DFT results

We ran r2SCAN on Pu3CuK2O12 (space group C2/m, No. 12) and found that its electron effective mass is 4.20 m_0.
We ran r2SCAN+rVV10 on Ba5GeSb2 (space group Pnma, No. 62) and found that its average QTAIM atomic volume of Ba is 32.5 Å³, its average QTAIM atomic volume of Ge is 48.1 Å³ and its average QTAIM atomic volume of Sb is 57.0 Å³.
We ran r2SCAN+U on Mn2CrV3(PO4)6 (space group P1) and found that its effective mass of holes at 9° to the c-axis is 28 m_0.
We ran r2SCAN on CdCu2Zr (space group Fm-3m, No. 225) and found that its mean atomic volume is 16.0 Å^3/atom.
We ran r2SCAN+rVV10 on BiIn2 (space group P63/mmc, No. 194) and found that its ε_2^inter(0.5 eV) is 125, its ε_2^inter(0.75 eV) is 97, its ε_2^inter(1 eV) is 73, its ε_2^inter(1.25 eV) is 55, its ε_2^inter(1.5 eV) is 40 and its ε_2^inter(2 eV) is 32.
When PtThH (space group P21/m, No. 11) is calculated with r2SCAN, the thorium 6d occupation number per atom is 2.6, the barycentre of the filled part of the Th 6d band referenced to the Fermi energy is -3.57 eV, the thorium 5f occupation number per atom is 0.6, the barycentre of the filled part of the Th 5f band referenced to the Fermi energy is -2.62 eV, the platinum 5d occupation number per atom is 8.9 and the barycentre of the filled part of the Pt 5d band referenced to the Fermi energy is -3.63 eV.
We ran r2SCAN on hexagonal close-packed magnesium and found that its density of states at the Fermi energy is 0.37 per eV per atom.
When BiMgLa2 (space group P4/mmm, No. 123) is calculated with r2SCAN+rVV10, the EFG V_zz (La) is 8.93 ×10²¹ V/m², the lanthanum electric field gradient (EFG) asymmetry parameter is 0.05, the modulus of the lanthanum nuclear quadrupole coupling e²Qq/h is 44.5 MHz, the maximum lanthanum nuclear quadrupole resonance (NQR) frequency is 9.53 MHz, the EFG V_zz (Mg) is 1.60 ×10²¹ V/m² and the magnesium electric field gradient (EFG) asymmetry parameter is 0.01.
We ran r2SCAN on BeCoRb2H6 (space group P-3m1, No. 164) and found that its closest Co–H contact distance is 1.62 angstrom, its closest Be–H contact distance is 1.67 angstrom and its closest Rb–H contact distance is 2.97 angstrom.
We ran r2SCAN on Zr3C2N (space group C2/c, No. 15) and found that its zirconium 4d occupation number per atom is 2.6, its barycentre of the filled part of the Zr 4d band referenced to the Fermi energy is -3.83 eV, its carbon 2p occupation number per atom is 3.3, its barycentre of the filled part of the C 2p band referenced to the Fermi energy is -3.21 eV, its nitrogen 2p occupation number per atom is 4.2 and its barycentre of the filled part of the N 2p band referenced to the Fermi energy is -4.57 eV.
When LuCoO2 (space group R-3m) is calculated with r2SCAN+U, the Weiss temperature θ_W is -66 K.
When RhPt (space group I41/amd) is calculated with r2SCAN, the closest Rh–Pt contact distance is 2.73 angstrom.
When SrRbAsS4 (space group P21/m, No. 11) is calculated with r2SCAN+SOC, the r2SCAN gap with SOC is 2.34 eV.
We ran r2SCAN on W8VNb2 (space group C2/m, No. 12) and found that its unscreened free-electron (Drude) plasma energy is 6.46 eV, its lowest principal unscreened plasma frequency is 6.14 eV, its lowest plasmon frequency is 15.40 eV, its negative of the ratio of the real to the imaginary part of the permittivity at 633 nm is 0.09, its solar energy absorption of an opaque layer is 36 % and its visible light transmission (VLT) through a 10 nm film is 19 %.
We ran r2SCAN+rVV10 on HfRb2Br4F2 (space group C2/m, No. 12) and found that its electron effective mass m_e* along the b direction is 0.77 m_0 and its electron effective mass along a direction 19° from [10−1] is 4.8 m_0.
We ran r2SCAN on Cu3Ti4O12 (space group Im-3) and found that its ε_2^inter(3 eV) is 3.8 and its ε_2^inter(5 eV) is 3.8.